Simulation summary

compound, symmetry, method, remark, result
C₂₄H₃₂N₂O₄, No. 2, r2SCAN+rVV10, -, cell volume per atom 8.3 Å³/atom
Ba4U3O10, C2, r2SCAN+U, -, m_h* (∥ a) 1.3 m₀; m_h* along b 2.8 m₀; effective mass of holes along c* 12 m₀
LaPt₂GaAl, No. 129, r2SCAN, -, density of states at the Fermi energy including spin-orbit interaction 0.75 per eV per atom
HfSnSb, No. 129, r2SCAN, -, interband ε_2 at 0.5 eV 21; interband ε_2 at 0.75 eV 20; interband ε_2 at 1 eV 20; interband ε_2 at 1.25 eV 14; interband ε_2 at 1.5 eV 13; interband ε_2 at 2 eV 16
Ca3Pt4Si2, C2/m, r2SCAN, -, "optical dielectric constant (real part, 633 nm) -5.3; imaginary part of the dielectric function at 633 nm 12"
TaNb₂Ru₅B₂, No. 127, r2SCAN, -, boron 2p occupation number per atom 2.4; B 2p-band center vs. E_F (occupied states) -4.71 eV
KY₃F₁₀, No. 225, r2SCAN + spin-orbit coupling, -, spin-splitting energy ΔE (VB) 0.00 meV; coefficient α of the SOC-induced valence-band spin splitting 0.00 eV Å; conduction-band spin splitting Δ_c 0.00 meV; conduction-band spin-splitting coefficient α 0.00 eV Å
Mg₈In₃Sn₂, No. 65, r2SCAN, -, average Bader volume per Mg atom 8.7 Å3; average Bader volume per In atom 46.5 Å3; average Bader volume per Sn atom 58.6 Å3
MnIrO₄, No. 109, r2SCAN+U, -, nearest-neighbour bond length d(Mn–O) 1.90 angstrom; nearest-neighbour bond length d(Ir–O) 1.94 angstrom
Y3Ir2Zn9, Immm, r2SCAN, -, cell volume per atom 17.2 Å³/atom
Ca₂SiO₄, No. 5, r2SCAN, -, electric field gradient V_zz at Si -1.81 ×10²¹ V/m²; η of the EFG at Si 0.06
YZnSbO, P4/nmm, r2SCAN, -, stiffness matrix element C11 170 GPa; stiffness matrix element C12 31.1 GPa; stiffness matrix element C13 40.8 GPa; stiffness matrix element C33 108 GPa; stiffness matrix element C44 16.0 GPa; stiffness matrix element C66 32.1 GPa
Na₂Tm₂US₆, No. 12, r2SCAN shifted to the HSE06 gap, 4f levels left out, direct absorption onset at α = 1 μm⁻¹ 2.89 eV; theoretical absorption onset relative to the band gap 0.09 eV; direct absorption onset at α = 10 μm⁻¹ 4.57 eV; direct-transition absorption coefficient α(589 nm) 0.00 per μm; ideal PCE at 0.5 μm absorber thickness (direct transitions only) 3.2 %
CaIrAl₂, No. 62, r2SCAN, -, position of the reflectivity dip 410 nm; R_min at the reflectivity dip 42 %
K3NdTm2S6, C2/m, r2SCAN+rVV10, -, cell volume per atom 25.6 Å³/atom
Sr₂MnRh₃Sb₄, No. 115, r2SCAN, -, ρλ product along the least favorable axis 86.8 ×10⁻¹⁶ Ω m²